| formula | symmetry | system | method | remark | relative energy vs. Cc ordering [meV atom⁻¹] |
|---|---|---|---|---|---|
| ScInAlN3 | Cm | Cm site ordering, fraction of unlike pairs = 57% | DFT-LDA | - | 6.010 |
| TaNb2P3 | C2 | - | HSE06 hybrid DFT | doubtful: it includes the strain energy of another functional's geometry | -0.077 |